Simulation summary

Compound & Symmetry & Case & Method & Remark & Result \\
\hline
KCr$_5$S$_8$ & C2/m, monoclinic & (91$\bar{1}$) face, terminated by KCr$_5$S$_8$ over KCr$_5$S$_8$ & DFT (r2SCAN) & - & magnetization integrated within the sphere around each topmost Cr atom 2.52 μ_B \\
perovskite dysprosium orthoferrite & - & (001) face, terminated by 2 O over O & r²SCAN+U & 4f moments left out & magnetization integrated within the sphere around each topmost Fe atom 3.79 μ_B \\
YMg$_2$Co & P$\bar{1}$, triclinic & (010) face, terminated by Mg over MgCo & DFT (r2SCAN) & - & magnetization integrated within the sphere around each topmost Co atom 1.47 μ_B \\
Ba4Fe3Se10 & P21/c & (010) surface, ending in Se over half a plane of Fe, Se, Se, Ba, Ba and FeSe2 & r²SCAN+rVV10 & - & magnetization integrated within the sphere around each topmost Fe atom 3.33 μ_B \\
Cu$_{3}$SmBa$_{2}$O$_{6}$ & P4/mmm & (103) face, top layer O, then O and O & DFT (r2SCAN) & 4f moments left out & magnetization integrated within the sphere around each topmost Cu atom 0.35 μ_B \\
CsFe$_3$(SeO$_3$)$_2$F$_6$ & P$\bar{3}$m1, trigonal & (11$\bar{2}$2) face, terminated by O over half a plane of F, O, half a plane of Se, Fe, half a plane of F, F, O, O, CsFe and O & r²SCAN+U & - & magnetization integrated within the sphere around each topmost Fe atom 3.74 μ_B \\
iridium pentafluoride (IrF$_5$) & C2/c, monoclinic & (100) face, terminated by F over F and IrF & r²SCAN+rVV10 & - & magnetization integrated within the sphere around each topmost Ir atom 0.83 μ_B \\
Gd2Si2O7 & Pnma & (100) surface, ending in Si over 2 O & DFT (r2SCAN) & - & magnetization integrated within the sphere around each topmost Gd atom 6.85 μ_B \\
UPt4Au & F-43m & (100) surface, ending in half a plane of U over 2 Pt & DFT (r2SCAN) & - & magnetization integrated within the sphere around each topmost U atom 1.97 μ_B \\
chromium(III) sulfide (Cr$_2$S$_3$) & P$\bar{3}$1c, trigonal & (2$\bar{1}$$\bar{1}$4) face, terminated by 3 S over 4 Cr & DFT (r2SCAN) & - & magnetization integrated within the sphere around each topmost Cr atom 2.62 μ_B \\
ZrCoIrIn & F$\bar{4}$3m, cubic & (100) face, terminated by half a plane of CoIr over ZrIn & DFT (r2SCAN) & - & magnetization integrated within the sphere around each topmost Co atom 1.61 μ_B \\
RbCrI$_3$ & C2/c, monoclinic & (100) face, terminated by I over Rb & r²SCAN+U+rVV10 & - & magnetization integrated within the sphere around each topmost Cr atom 3.73 μ_B \\